When Sc2Ag (#139) is calculated with PET-OMat-S (machine-learned potential), the V/N is 22.0 A^3/atom.